Computed values

DFT-PBE run on HfPtSi (hafnium platinum silicide) [F-43m, No. 216], Pt-site Co (Co_Pt), 25% Co-doped finished: lattice parameter along the a axis = 6.033 Å, average distance from the impurity site to the 8 nearest atoms = 2.520 Å, volumetric strain based on volume per atom = -3.493 %
DFT-PBEsol run on Cu-Al compound CuAl5 [Cmmm, No. 65], Cu-site Au (Au_Cu), on 1 of 6 sublattice sites finished: lattice parameter along the a axis = 3.930 Å, b-axis length = 11.71 Å, c lattice constant = 4.012 Å, average distance from the impurity site to the 12 nearest atoms = 2.811 Å, volumetric strain based on volume per atom = 1.004 %